DFT results

polar orthorhombic (Pca21) ZrO2 with La on 6.25% of the cation sites and Ta on 6.25% of the cation sites, (001) film at 0% biaxial strain, one quasi-random Zr28La2Ta2O64 cell, uniform polarization reversal with the polar and spacer layers swapping roles by r2SCAN+rVV10 -> V‡ per cation site 34.51 Å³, calculated E_gap (at the transition state) 4.3 eV
Be-Ti co-doped wurtzite GaN with 12.5% Be and 12.5% Ti on the cation sites, stress-free, single Ga36Be6Ti6N48 special quasirandom structure, collective polarization reversal through the hexagonal-BN-like intermediate by r2SCAN+rVV10 -> V‡ per cation site 21.54 Å³, axial ratio c/a at the transition state 1.432, calculated E_gap (at the transition state) 1.5 eV
Gd-doped polar orthorhombic HfO2 (Pca2₁) with Gd on 6.25% of cation sites and charge-compensating vacancies on 1.56% of O sites, Hf30Gd2O63 SQS (one configuration), (001) film strained biaxially by -3%, collective polarization reversal with role reversal of polar and spacer layers by r2SCAN+rVV10 (remark: 4f levels left out) -> V‡ per cation site 32.15 Å³, calculated E_gap (at the transition state) 4.1 eV
polar orthorhombic (Pca21) HfO2 with Ba on 3.12% of the cation sites and Ta on 6.25% of the cation sites, stress-free, one quasi-random Hf29Ta2BaO64 cell, uniform polarization reversal with the polar and spacer layers swapping roles by r2SCAN+rVV10 -> V‡ per cation site 35.44 Å³, calculated E_gap (at the transition state) 4.4 eV
In-doped layered hexagonal GaN (8.33% of cation sites, layers held flat), in-plane cell vectors of the wurtzite phase's (0001) plane scaled by -3% biaxial strain, one special quasi-random Ga44In4N48 cell by r2SCAN+rVV10 -> crystal volume per cation-sublattice site 24.74 Å³, ratio of the c to the a lattice parameter 1.899, half the trace of the in-plane stress tensor (tensile positive) -15.1 GPa
In-doped polar orthorhombic HfO2 (Pca2₁) with In on 6.25% of cation sites and charge-compensating vacancies on 1.56% of O sites, (111) epitaxial film, biaxial strain of -2%, alloy modelled by one Hf30In2O63 SQS, spatially uniform switching by oxygen transit through the metal planes, via Pbcm by r2SCAN+rVV10 -> V‡ per cation site 32.25 Å³, calculated E_gap (at the transition state) 3.9 eV
polar orthorhombic (Pca21) Hf0.5Zr0.5O2 with N on 3.12% of the anion sites and compensating vacancies on 1.56% of the O sites, (111) film at +2% biaxial strain, one quasi-random Hf16Zr16O61N2 cell by r2SCAN+rVV10 -> crystal volume per cation-sublattice site 34.41 Å³, average polar distortion amplitude per anion, measured from the fluorite positions 0.255 Å, half the trace of the in-plane stress tensor (tensile positive) 6.9 GPa
rock salt-type AlN:Be,Zr (4.17% Be, 4.17% Zr, relative to all cations), fully relaxed Al44Be2Zr2N48 supercell, one special quasi-random structure by r2SCAN+rVV10 -> crystal volume per cation-sublattice site 16.83 Å³
Ca-Ti co-doped wurtzite Al0.75Sc0.25N with 8.33% Ca and 8.33% Ti on the cation sites, stress-free, single Al28Sc12Ti4Ca4N48 special quasirandom structure, collective polarization reversal through the hexagonal-BN-like intermediate by r2SCAN+rVV10 -> V‡ per cation site 22.67 Å³, axial ratio c/a at the transition state 1.282, calculated E_gap (at the transition state) 1.4 eV
magnesium and tin co-doped zinc blende GaN, 25 at.% Mg and 25 at.% Sn on the cation sublattice, fully relaxed Ga24Mg12Sn12N48 supercell, one special quasi-random structure by r2SCAN+rVV10 -> crystal volume per cation-sublattice site 25.11 Å³
layered hexagonal (held flat) AlN with Zn on 16.7% of the cation sites and Si on 16.7% of the cation sites, clamped to the wurtzite phase's (0001) plane at +3% biaxial strain, one quasi-random Al32Zn8Si8N48 cell by r2SCAN+rVV10 -> crystal volume per cation-sublattice site 19.20 Å³, ratio of the c to the a lattice parameter 1.364, half the trace of the in-plane stress tensor (tensile positive) -12.1 GPa
polar orthorhombic ZrO2 whose cation sites are 3.12% La and 3.12% Sc, with 1.56% of the O sites vacant to compensate, fully relaxed, one Zr30LaScO63 SQS, uniform switching through the tetragonal P4_2/nmc structure by r2SCAN+rVV10 -> V‡ per cation site 34.26 Å³, calculated E_gap (at the transition state) 4.0 eV
wurtzite GaN with Mg on 4.17% of the cation sites and Ta on 2.08% of the cation sites, stress-free, one quasi-random Ga45Mg2TaN48 cell, uniform polarization reversal through the layered hexagonal structure by r2SCAN+rVV10 -> V‡ per cation site 22.32 Å³, axial ratio c/a at the transition state 1.413, calculated E_gap (at the transition state) 1.9 eV
ZrO2 in the antipolar Pbca structure, dual-substituted on the cation sublattice with 6.25% La and 3.12% W, fully relaxed Zr29La2WO64 supercell, one special quasi-random structure by r2SCAN+rVV10 -> crystal volume per cation-sublattice site 34.27 Å³
wurtzite Zn0.67Mg0.33O with Ge on 4.17% of the cation sites and compensating vacancies on 4.17% of the cation sites, stress-free, one quasi-random Zn28Mg16Ge2O48 cell, uniform polarization reversal through the layered hexagonal structure by r2SCAN+rVV10 -> V‡ per cation site 22.50 Å³, axial ratio c/a at the transition state 1.368, calculated E_gap (at the transition state) 1.8 eV
Lu-doped polar orthorhombic Hf0.5Zr0.5O2 (Pca2₁) with Lu on 6.25% of cation sites and charge-compensating vacancies on 1.56% of O sites, ε_xx = ε_yy = +2% referred to the polar phase's (111) plane, this phase's own lowest-energy orientation, one SQS realization, Hf15Zr15Lu2O63 by r2SCAN+rVV10 -> crystal volume per cation-sublattice site 34.50 Å³, half the trace of the in-plane stress tensor (tensile positive) 6.4 GPa
ZrO2 (Pca2₁) doped with Ce at 12.5% of the cation sublattice, Zr28Ce4O64 SQS (one configuration), (001) film strained biaxially by -2%, collective polarization reversal, o-t-o path by r2SCAN+rVV10 -> V‡ per cation site 33.94 Å³, calculated E_gap (at the transition state) 2.5 eV
polar orthorhombic (Pca21) HfO2 with La on 6.25% of the cation sites and H on 3.12% of the anion sites, stress-free, one quasi-random Hf30La2O62H2 cell, uniform polarization reversal with oxygen crossing the cation planes, through Pbcm by r2SCAN+rVV10 -> V‡ per cation site 33.08 Å³, calculated E_gap (at the transition state) 4.7 eV
magnesium and germanium co-doped zinc blende AlN, 25 at.% Mg and 25 at.% Ge on the cation sublattice, fully relaxed Al24Mg12Ge12N48 supercell, one special quasi-random structure by r2SCAN+rVV10 -> crystal volume per cation-sublattice site 22.13 Å³
zinc blende GaN with Li on 12.5% of the cation sites and Ti on 25% of the cation sites, stress-free, one quasi-random Ga30Ti12Li6N48 cell by r2SCAN+rVV10 -> crystal volume per cation-sublattice site 23.13 Å³